At the LC-ωPBE-D3(BJ)/SMD//B3LYP-D4 level, the reaction of aqueous H3PO4 with SiH(SiH3)2-H (a cluster model of silicon) that breaks the Si-H bond (3 further explicit waters, etchant at 1 mol/L, direct path with no adduct) (remark: this method missed its lab check; the change with temperature is unreliable) shows a log10 of the Eyring rate per bond in s⁻¹ (80 °C, 1 mol/L of etchant) of -5.0 and a log10 of the Eyring rate per bond in s⁻¹ (160 °C, 1 mol/L of etchant) of -3.4.